Calculated properties

r²SCAN+rVV10 run on wurtzite AlN co-doped with Be (16.7% of cation sites) and Si (16.7% of cation sites), fully relaxed, one Al32Be8Si8N48 SQS, uniform switching through the layered hexagonal (P6_3/mmc) structure finished: mean distance moved by the anions relative to the cations = 1.165 Å, path-averaged effective charge of an anion = -2.97 e
r²SCAN+rVV10 run on Pca2₁ HfO2 with 6.25% Ca on cation sites, compensated by vacancies on 3.12% of O sites, ε = -2% (biaxial), (111) film, Hf30Ca2O62 SQS supercell, uniform P reversal along the tetragonal-mediated path (remark: the tetragonal structure is distorted) finished: mean distance moved by the anions relative to the cations = 0.513 Å, path-averaged effective charge of an anion = -1.95 e
r²SCAN+rVV10 run on cation-codoped polar orthorhombic Hf0.5Zr0.5O2 containing Sc (3.12% of cation sites) and P (3.12% of cation sites), zero stress, single Hf15Zr15ScPO64 SQS cell, homogeneous polarization switching with polar and spacer layers interchanged finished: mean distance moved by the anions relative to the cations = 0.513 Å, path-averaged effective charge of an anion = -1.95 e
r²SCAN+rVV10 run on cation-deficient wurtzite AlN with 2.08% of cation sites vacant to compensate Hf on 6.25% of cation sites, film orientation (0001), biaxial strain -1%, one Al44Hf3N48 SQS, switching path: uniform, via layered hexagonal finished: mean distance moved by the anions relative to the cations = 1.189 Å, path-averaged effective charge of an anion = -2.94 e
r²SCAN+rVV10 run on wurtzite AlN with B on 16.7% of the cation sites and Lu on 16.7% of the cation sites, stress-free, one quasi-random Al32B8Lu8N48 cell, uniform polarization reversal through the layered hexagonal structure finished: mean distance moved by the anions relative to the cations = 1.092 Å, path-averaged effective charge of an anion = -2.99 e
r²SCAN+rVV10 run on cation-codoped polar orthorhombic ZrO2 containing Sr (6.25% of cation sites) and Ta (12.5% of cation sites), zero pressure, single Zr26Ta4Sr2O64 SQS realization, uniform (no nucleation or domain walls) switching through the tetragonal phase (remark: the tetragonal structure is distorted) finished: mean distance moved by the anions relative to the cations = 0.541 Å, path-averaged effective charge of an anion = -1.97 e
r²SCAN+rVV10 run on cation-codoped polar orthorhombic HfO2 containing Y (6.25% of cation sites) and P (6.25% of cation sites), no applied stress, one quasirandom Hf28Y2P2O64 supercell, single-domain homogeneous reversal, Pbcm-mediated, O crossing from one side of the cation planes to the other finished: mean distance moved by the anions relative to the cations = 0.851 Å, path-averaged effective charge of an anion = -2.04 e
r²SCAN+rVV10 run on wurtzite AlN co-doped with Ca (16.7% of cation sites) and Zr (16.7% of cation sites), film orientation (0001), biaxial strain 0%, one Al32Ca8Zr8N48 SQS, switching path: uniform, via layered hexagonal finished: mean distance moved by the anions relative to the cations = 1.116 Å, path-averaged effective charge of an anion = -3.02 e
r²SCAN+rVV10 run on cation-codoped polar orthorhombic HfO2 containing Y (3.12% of cation sites) and P (3.12% of cation sites), zero pressure, single Hf30YPO64 SQS realization, uniform (no nucleation or domain walls) switching through the tetragonal phase finished: mean distance moved by the anions relative to the cations = 0.508 Å, path-averaged effective charge of an anion = -1.92 e
r²SCAN+rVV10 run on polar orthorhombic Hf0.5Zr0.5O2 (space group 29) with a cation-site Ce fraction of 12.5%, ε = +2% (biaxial), (111) film, Hf14Zr14Ce4O64 SQS supercell, uniform P reversal along the tetragonal-mediated path finished: mean distance moved by the anions relative to the cations = 0.488 Å, path-averaged effective charge of an anion = -1.93 e
r²SCAN+rVV10 run on cation-deficient wurtzite Al0.75Sc0.25N with 2.08% of cation sites vacant to compensate Si on 6.25% of cation sites, film orientation (0001), biaxial strain -2%, one Al32Sc12Si3N48 SQS, switching path: uniform, via layered hexagonal finished: mean distance moved by the anions relative to the cations = 1.179 Å, path-averaged effective charge of an anion = -2.94 e
r²SCAN+rVV10 run on wurtzite Al0.67Sc0.33N co-doped with Ca (2.08% of cation sites) and Si (2.08% of cation sites), fully relaxed, one Al30Sc16SiCaN48 SQS, uniform switching through the layered hexagonal (P6_3/mmc) structure finished: mean distance moved by the anions relative to the cations = 1.057 Å, path-averaged effective charge of an anion = -3.02 e
r²SCAN+rVV10 run on Pca2₁ Hf0.5Zr0.5O2 with 3.12% Be on cation sites, compensated by vacancies on 1.56% of O sites, uniform cation-plane-crossing switching path through Pbcm (oxygen crosses), (001) film, ε_biax = +2%, one quasirandom Zr16Hf15BeO63 cell finished: mean distance moved by the anions relative to the cations = 0.808 Å, path-averaged effective charge of an anion = -1.99 e
r²SCAN+rVV10 run on cation-codoped polar orthorhombic HfO2 containing Mg (6.25% of cation sites) and Mo (6.25% of cation sites), zero pressure, single Hf28Mg2Mo2O64 SQS realization, uniform (no nucleation or domain walls) switching through the tetragonal phase (remark: the tetragonal structure is distorted) finished: mean distance moved by the anions relative to the cations = 0.558 Å, path-averaged effective charge of an anion = -1.98 e
r²SCAN+rVV10 run on Pca2₁ Hf0.5Zr0.5O2 with 12.5% Y on cation sites, compensated by vacancies on 3.12% of O sites, uniform cation-plane-crossing switching path through Pbcm (oxygen crosses), (001) film, ε_biax = +2%, one quasirandom Hf14Zr14Y4O62 cell finished: mean distance moved by the anions relative to the cations = 0.775 Å, path-averaged effective charge of an anion = -2.06 e
r²SCAN+rVV10 run on polar orthorhombic Hf0.5Zr0.5O2 (space group 29) with a cation-site Ti fraction of 12.5%, ε = -2% (biaxial), (001) film, Hf14Zr14Ti4O64 SQS supercell, uniform P reversal along the tetragonal-mediated path finished: mean distance moved by the anions relative to the cations = 0.613 Å, path-averaged effective charge of an anion = -2.04 e
r²SCAN+rVV10 run on cation-codoped polar orthorhombic Hf0.5Zr0.5O2 containing Sc (6.25% of cation sites) and W (3.12% of cation sites), zero pressure, single Zr15Hf14Sc2WO64 SQS realization, uniform (no nucleation or domain walls) switching through the tetragonal phase finished: mean distance moved by the anions relative to the cations = 0.569 Å, path-averaged effective charge of an anion = -1.96 e
r²SCAN+rVV10 run on wurtzite GaN co-doped with Ca (8.33% of cation sites) and Si (8.33% of cation sites), film orientation (0001), biaxial strain 0%, one Ga40Ca4Si4N48 SQS, switching path: uniform, via layered hexagonal finished: mean distance moved by the anions relative to the cations = 1.284 Å, path-averaged effective charge of an anion = -2.98 e
r²SCAN+rVV10 run on polar orthorhombic (Pca21) ZrO2 with Al on 6.25% of the cation sites and H on 3.12% of the anion sites, stress-free, one quasi-random Zr30Al2O62H2 cell, uniform polarization reversal with the polar and spacer layers swapping roles finished: mean distance moved by the anions relative to the cations = 0.491 Å, path-averaged effective charge of an anion = -1.95 e
r²SCAN+rVV10 run on N-substituted o-ZrO2 (Pca2₁, polar) with N on 3.12% of anion sites and compensating vacancies on 1.56% of O sites, (111) film, 0% biaxial strain, Zr32O61N2 supercell, uniform polarization reversal via the tetragonal phase finished: mean distance moved by the anions relative to the cations = 0.532 Å, path-averaged effective charge of an anion = -1.98 e
r²SCAN+rVV10 run on polar orthorhombic (Pca21) ZrO2 with Mg on 6.25% of the cation sites and Mo on 6.25% of the cation sites, stress-free, one quasi-random Zr28Mg2Mo2O64 cell, uniform polarization reversal through the tetragonal structure finished: mean distance moved by the anions relative to the cations = 0.553 Å, path-averaged effective charge of an anion = -2.00 e
r²SCAN+rVV10 run on Pca2₁ Hf0.25Zr0.75O2 with 3.12% Mg on cation sites, compensated by vacancies on 1.56% of O sites, no applied stress, one quasirandom Zr24Hf7MgO63 supercell, single-domain homogeneous reversal, Pbcm-mediated, O crossing from one side of the cation planes to the other finished: mean distance moved by the anions relative to the cations = 0.704 Å, path-averaged effective charge of an anion = -2.00 e
r²SCAN+rVV10 run on wurtzite-structure ZnS with 8.33% of its cation sites occupied by Ca, fully relaxed, one Zn44Ca4S48 SQS, uniform switching through the layered hexagonal (P6_3/mmc) structure finished: mean distance moved by the anions relative to the cations = 1.530 Å, path-averaged effective charge of an anion = -1.99 e
r²SCAN+rVV10 run on cation-codoped polar orthorhombic HfO2 containing Ba (6.25% of cation sites) and Ta (12.5% of cation sites), no applied stress, one quasirandom Hf26Ta4Ba2O64 supercell, single-domain homogeneous reversal, Pbcm-mediated, O crossing from one side of the cation planes to the other finished: mean distance moved by the anions relative to the cations = 0.657 Å, path-averaged effective charge of an anion = -2.08 e
r²SCAN+rVV10 run on Pca21-phase ZrO2 doped with 6.25% La and 6.25% Sc (cation-site basis) and containing 3.12% compensating O vacancies (O-site basis), no applied stress, one quasirandom Zr28La2Sc2O62 supercell, single-domain homogeneous reversal, Pbcm-mediated, O crossing from one side of the cation planes to the other (remark: a more distorted form of the stress-free polar phase is lower) finished: mean distance moved by the anions relative to the cations = 0.752 Å, path-averaged effective charge of an anion = -2.01 e
r²SCAN+rVV10 run on cation-codoped polar orthorhombic HfO2 containing Ba (6.25% of cation sites) and W (6.25% of cation sites), no applied stress, one quasirandom Hf28Ba2W2O64 supercell, single-domain homogeneous reversal, Pbcm-mediated, O crossing from one side of the cation planes to the other finished: mean distance moved by the anions relative to the cations = 0.773 Å, path-averaged effective charge of an anion = -2.03 e
r²SCAN+rVV10 run on Pca2₁ ZrO2 with 6.25% Ba on cation sites, compensated by vacancies on 3.12% of O sites, uniform cation-plane-crossing switching path through Pbcm (oxygen crosses), (001) film, ε_biax = 0%, one quasirandom Zr30Ba2O62 cell finished: mean distance moved by the anions relative to the cations = 0.654 Å, path-averaged effective charge of an anion = -2.03 e
r²SCAN+rVV10 run on Pca2₁ HfO2 with 6.25% Sc on cation sites, compensated by vacancies on 1.56% of O sites, -1% biaxially strained (111) film, disorder represented by a single Hf30Sc2O63 SQS, concerted polarization flip, polar and spacer layers exchanging roles finished: mean distance moved by the anions relative to the cations = 0.564 Å, path-averaged effective charge of an anion = -1.95 e
r²SCAN+rVV10 run on wurtzite ZnO co-doped with Na (4.17% of cation sites) and Al (4.17% of cation sites), fully relaxed, one Zn44Na2Al2O48 SQS, uniform switching through the layered hexagonal (P6_3/mmc) structure finished: mean distance moved by the anions relative to the cations = 1.249 Å, path-averaged effective charge of an anion = -2.00 e
r²SCAN+rVV10 run on wurtzite GaN co-doped with Be (8.33% of cation sites) and Sn (8.33% of cation sites), fully relaxed, one Ga40Be4Sn4N48 SQS, uniform switching through the layered hexagonal (P6_3/mmc) structure finished: mean distance moved by the anions relative to the cations = 1.268 Å, path-averaged effective charge of an anion = -2.97 e
r²SCAN+rVV10 run on Pca2₁ HfO2 with 12.5% Al on cation sites, compensated by vacancies on 3.12% of O sites, 0% biaxially strained (001) film, disorder represented by a single Hf28Al4O62 SQS, concerted polarization flip, polar and spacer layers exchanging roles (remark: a more distorted form of the stress-free polar phase is lower) finished: mean distance moved by the anions relative to the cations = 0.330 Å, path-averaged effective charge of an anion = -1.95 e